Computed values

monoclinic BaAlCl$_5$ (space group C2/c) by r²SCAN+rVV10 -> ΔE$_f$ -2.25 eV atom⁻¹
tetragonal Zr$_2$Pd$_2$In (space group P4/mbm) by DFT-r2SCAN -> ΔE$_f$ -0.72 eV atom⁻¹